DFT results

MgSn2ZnO4 (Cmmm); WC; density of states within about 0.4 eV of the Fermi level: 0.138 states/eV per atom
(001) CrTi2N3 surface (Immm), 8.8 Å thick; PBEsol; net moment: 0.3 μB per atom
Cd2Zn2Se2STe (Pmm2); Stillinger-Weber (force field); transverse speed of sound in a polycrystal: 2.412 km/s; elastic Debye temperature: 271.1 K
PtBaP (P213), K_Ba defect, 12.5% K doping; PBE (remark: doubtful: the average over energy may be far from the value at the Fermi level itself, and can even change the other way); density of states within about 0.4 eV of the Fermi level: 0.399 states/eV per atom
AlGa3As3Sb (Pmm2); PBEsol; volume: 24 Å³ per atom
ordered SnS0.5Se1.5 (Pm), 2D slab, 2 layers thick; r2SCAN+rVV10 (remark: doubtful); electron affinity: 5.5 eV
Al3InAs3Sb (Cm); rSCAN (remark: doubtful: it includes the strain energy of another functional's geometry); energy of formation: -0.5 eV per atom
Li2PtSb (F-43m), (110) surface, 9.0 Å film; PBE; work function: 4.0 eV
Ta2C, (10-10) thin film, ≈11 Å thick, Ta → Mo substitution at the outermost Ta sites; PBEsol; mean distance to the nearest neighbour: 2.131 Å; height between the outermost atoms: 9.043 Å; distance from a replaced site to the nearest atom of the rest of the film: 2.041 Å
(100) Si3GeSn2 surface (Imm2), slab thickness 8.2 Å, H-passivated; HSE06@PBE; calculated smallest direct gap: 1.510 eV
AuPt (R-3m); r²SCAN; lattice constant a: 2.829 Å; lattice constant c: 14.14 Å
ordered W0.25Mo0.75S2 (Pmm2), neutral V_S defect (site 3 of 4), vs. pure elements, 24 atoms/cell; r2SCAN+rVV10 (remark: doubtful: it includes the strain energy of another functional's geometry); defect formation energy: 3.4 eV
NbSiC2 (P63mc), Ta substituting for Nb, 1 in 8; LDA; lattice constant a: 3.169 Å; lattice constant c: 11.02 Å; mean distance from the doped site to its 4 nearest neighbours: 2.059 Å; change in volume per atom: 0.053 %
ordered Hf0.5Zr0.5O2 (Cmmm), Bi_Zr defect, 1 in every 4 substituted; PET-OMat-S (machine-learned potential); substitution energy: 7.8 eV
(100) ordered Pt2Ge0.5Si0.5 surface (C2/m), 6.6 Å thick; r2SCAN+SOC (remark: doubtful: it includes the strain energy of another functional's geometry); surface energy: 1.3 J/m²
(11-20) A-type Y2O3 surface (P-3m1), 3.6 Å thick; HSE06@PBE; ionization potential: 5.8 eV
NbFeS4 (P-6m2), neutral H_i defect, vs. pure elements, 24 atoms/cell; LDA (remark: doubtful: it includes the strain energy of another functional's geometry); defect formation energy: 0.9 eV
(100) SrSi surface (Cmcm), 4.7 Å thick; rev-vdW-DF2; work function: 2.6 eV
ordered Cd0.5Zn0.5Te (P3m1), In_Cd defect (site 2 of 3), 8.33% In doping; PBEsol; lattice constant a: 4.434 Å; lattice constant c: 22.01 Å; mean distance from the doped site to its 4 nearest neighbours: 2.855 Å; change in volume per atom: 0.791 %
(100) ordered Sn0.5Ge0.5O2 surface (I-4m2), 3.9 Å thick; rigid-ion Morse (force field); surface energy: 1.7 J/m²
MoWS2Se2 (P3m1), neutral O_i defect, vs. pure elements, 36 atoms/cell; PBEsol (remark: doubtful: it includes the strain energy of another functional's geometry); defect formation energy: 0.1 eV
Al5Ta3 (Pmmm), neutral V_Ta defect (next to 10 Al and 2 Ta), in the tantalum-rich limit, using a cell of 32 atoms; PBEsol; defect formation energy: 1.1 eV
Hf2AsO2Br (P21); MACE-MPA-0+D3(BJ) (machine-learned potential); elastic Debye temperature: 283.7 K
GeSi2C2Sn (P3m1), Ga_Ge defect, 1 in every 9 substituted; PBE; lattice constant a: 3.519 Å; lattice constant c: 8.840 Å; mean distance from the doped site to its 3 nearest neighbours: 2.304 Å; change in volume per atom: -0.033 %
Ni2CuTe4 (Fd-3m); MACE-MPA-0 (machine-learned potential); energy of formation: -0.2 eV per atom
TiZrHf2O8 (Pm), neutral V_O defect (next to 2 Hf and 1 Ti), vs. pure elements, 24 atoms/cell; PBEsol; defect formation energy: 5.4 eV
Al2CuAg2 (C2/m); EAM (force field) (remark: without LO-TO splitting); top optical phonon: 272 cm⁻¹
(001) Ge2Si surface (C2/c), slab thickness 16.2 Å, H-passivated; PBEsol; ionization potential: 4.4 eV
SnSSe (Cm); HSE06@PBE; calculated smallest direct gap: 1.388 eV
Si4C2SnGe (I-4); r2SCAN+D3(BJ); volume: 16 Å³ per atom
(11-20) Al2W3TiC2 surface (P3m1), 4.5 Å thick; PBEsol; density of states within about 0.2 eV of the Fermi level: 0.726 states/eV per atom
ordered Sn0.125Si0.375Ge0.5 (P-43m); LAK; calculated widest gap near the Fermi level: 0.743 eV; calculated gap between filled and empty levels: 0.743 eV